DFT results

SiO2 on Si(001) (model 2), Si atom (bonded to 1 H at 1.53 Å, 1 O at 1.75 Å and 3 Si at 2.34 to 2.53 Å; bonded to the added H; 2.3 Å into the Si from the interface) at a regular Si-Si bond with added H (charge -1; 1.6 Å into the Si from the interface) in a stack
functional: HSE06 ΔSCF
remark: atoms' shifts narrowly missed their lab check; one small model of the interface; the frozen core made Si's shifts 12% too large in test molecules
Si 2p BE shift vs. the same atom without the defect: -1.00 eV